Calculated properties

When a (001)-oriented slab of Zr3NbBi (around 11 Å in thickness, indices relative to the ordered structure's axes, outermost Bi exchanged for Sb) is calculated with HSE06 hybrid DFT, the theoretical band gap is 0.00 eV.
When Ga5Al7 (C2/m) is calculated with DFT-LDA, the D(E) averaged from about 0.4 eV below to about 0.4 eV above EF is 0.420 states/eV per atom.
When a neutral Ni vacancy in MgRuNiGa (F-43m) (32-atom supercell, referenced to the pure elements) is calculated with OFR2 (remark: doubtful: it includes the strain energy of another functional's geometry), the energy of formation is 1.15 eV.
We ran MACE-MPA-0 (machine-learned potential) on the neutral O interstitial in CdZn7S7Se (P3m1) (48-atom supercell, referenced to the pure elements) and found that its energy of formation is -0.30 eV.
When a neutral Ga vacancy (site 3 of 7) in Ga7NP2As4 (P1) (28-atom supercell, referenced to the pure elements) is calculated with HSE06 hybrid DFT (remark: doubtful: it includes the strain energy of another functional's geometry), the energy of formation is 4.17 eV.
We ran DFT (PBEsol) on Nb6NiAu (Pm-3) and found that its D(E) averaged from about 0.4 eV below to about 0.4 eV above EF is 1.162 states/eV per atom.
We ran HSE06+D3(BJ) on Y6Si2CI6 (C2/m) (remark: doubtful: it includes the strain energy of another functional's geometry) and found that its formation energy per atom is -1.48 eV atom⁻¹.
When the K2CuVS4 (100) surface (Fddd) (slab thickness = 4.0 Å) is calculated with HSEsol, the electron affinity (EA) is 3.52 eV.
We ran r2SCAN meta-GGA on Ba4CaTe5 (R-3m) and found that its me* is 0.38 mₑ.
We ran r2SCAN meta-GGA on the RbScTe2 (11-20) surface (R-3m) (slab thickness = 8.5 Å) and found that its ionization potential (IP) is 4.49 eV.
We ran r2SCAN meta-GGA on a neutral Al vacancy in CaPtZnAl2 (I4mm) (25 atoms per supercell) and found that its mean outward relaxation of the nearest neighbours around the defect is 0.001 angstrom and its max. displacement of host atoms is 0.066 angstrom.
When the UAsTe (100) surface (P4/nmm) (slab thickness = 8.1 Å) is calculated with r2SCAN meta-GGA, the surface energy is 0.94 J m-2.
When NbMo2C3 (P-62c) is calculated with HSE06 hybrid DFT, the bulk modulus B0 is 356 GPa.
We ran rSCAN on an Y dopant on an Ir site in rutile-type IrO2 (on 1 of 8 sublattice sites) and found that its D(E) averaged from about 0.4 eV below to about 0.4 eV above EF is 0.515 states/eV per atom.
We ran r2SCAN+D3(BJ)-ATM on a neutral As interstitial in CsMg2Zn2As3 (Pmmm) (32-atom cell) (remark: doubtful) and found that its M_tot per cell is 0.333 Bohr magnetons and its largest atomic spin magnetic moment is 0.066 Bohr magnetons.
When Zr4RhGe (I422) is calculated with DFT (PBEsol), the D(E) averaged from about 0.2 eV below to about 0.2 eV above EF is 0.967 states/eV per atom, the GH is 36.04 GPa, the VRH-averaged elastic modulus E is 99.28 GPa, the c11 is 196.8 GPa, the c12 is 105.3 GPa and the c13 is 112.9 GPa.
We ran DFT-LDA on a two-dimensional (2D) nanosheet of NbGeTe4 (Cmc21) (2 monolayers) and found that its D(E) averaged from about 0.2 eV below to about 0.2 eV above EF is 0.457 states/eV per atom.
We ran vdW-DF-C09 on the (11-20) surface of BaLaAu2Sn2 (P-3m1) (4.8 Å film) and found that its theoretical band gap is 0.00 eV.
When a neutral N vacancy (site 4 of 5) in ordered In0.2Ga0.8N (Cm) (30-atom supercell, referenced to the pure elements) is calculated with HSE06 hybrid DFT (remark: doubtful: it includes the strain energy of another functional's geometry), the energy of formation is 2.75 eV.
We ran r2SCAN+rVV10 on a Ca dopant on an In site in In2Ge2O7 (Fd-3m) (on 1 of 8 sublattice sites) (remark: doubtful: it includes the strain energy of another functional's geometry) and found that its substitutional energy is -1.65 eV.
We ran r2SCAN meta-GGA on In substituting for Cd (next to 4 Te) in Cd2Zn3S2Te3 (Cm) (1 in 6) and found that its unit-cell parameter a is 7.348 angstrom, its lattice parameter b is 4.244 angstrom, its c-axis length is 17.81 angstrom, its average bond length at the dopant site (4 nearest neighbors) is 2.854 angstrom and its relative change in mean atomic volume is 0.885 %.
When a neutral O vacancy in Sc3ZnO (Pm-3m) (40 atoms per supercell) is calculated with HSE06 hybrid DFT, the D(E) averaged from about 0.4 eV below to about 0.4 eV above EF is 0.416 states/eV per atom.
We ran HISS on the Mn2Co3Al (010) surface (Cmmm) (slab thickness = 11.9 Å) and found that its D(E) averaged from about 0.2 eV below to about 0.2 eV above EF is 0.450 states/eV per atom, its spin polarization around the Fermi energy is -45.72 % and its largest atomic spin magnetic moment is 3.989 Bohr magnetons.
When an O dopant on a N site (next to 1 Hf and 5 Ti) in ordered Hf0.5Ti2.5N2 (P-1) (on 1 of 12 sublattice sites) is calculated with r2SCAN meta-GGA, the D(E) averaged from about 0.4 eV below to about 0.4 eV above EF is 0.531 states/eV per atom.
We ran HSE06 hybrid DFT on a neutral Sc vacancy (6-fold site) in Sc4C2F (R-3m) (28-atom supercell, referenced to the pure elements) (remark: doubtful: it includes the strain energy of another functional's geometry) and found that its energy of formation is 2.53 eV.
We ran r2SCAN meta-GGA on Ca3Mg5C16 (Fmmm) and found that its formation energy per atom is 0.10 eV atom⁻¹.
We ran r2SCAN meta-GGA on CdAg11Al20 (I-4m2) and found that its D(E) averaged from about 0.4 eV below to about 0.4 eV above EF is 0.351 states/eV per atom.
When the CoAs2O6 (11-20) surface (P-31m) (slab thickness = 9.6 Å) is calculated with r2SCAN meta-GGA (remark: not the ground state), the electron affinity (EA) is 5.44 eV.
We ran HSE06 hybrid DFT on the (010) surface of MgCdS2 (Pmmn) (7.9 Å film) and found that its theoretical band gap is 2.16 eV.
When CeAu4Zn2 (I4/mmm) is calculated with WC (remark: doubtful: it includes the strain energy of another functional's geometry), the formation energy per atom is -0.48 eV atom⁻¹.
When a (0001)-oriented slab of Au2Ag3 (approx. thickness: 12 Å, orientation: {111} (parent cubic basis), substitution: Li for outermost Ag) is calculated with DFT (PBEsol), the D(E) averaged from about 0.2 eV below to about 0.2 eV above EF is 0.378 states/eV per atom.
When MgZn3Ge2O8 (R-3m) is calculated with DFT (PBEsol), the directional harmonic mean hole mass ⟨1/mh*⟩⁻¹ is 1.211 mₑ, the GH is 76.02 GPa, the VRH-averaged elastic modulus E is 200.3 GPa, the frequency of the highest optical mode at Γ in the computed cell is 728.2 cm^-1, the mixing enthalpy with respect to Fd-3m Mg2GeO4 and Fd-3m Zn2GeO4 is -3.634 meV atom⁻¹ and the Voigt-Reuss-Hill Poisson ratio ν_VRH is 0.317.